Compound	Symmetry	System	Method	Remark	E$_{surf}$ [J/m²]
tetragonal Zr$_2$TiNbN$_4$(1 1 0)	P4mm	8.9 Å slab	DFT-r2SCAN	-	1.4
tetragonal MgIn$_2$Ga$_2$(1 0 0)	P4/mbm	3.6 Å slab	BEEF-vdW	doubtful: it includes the strain energy of another functional's geometry	0.6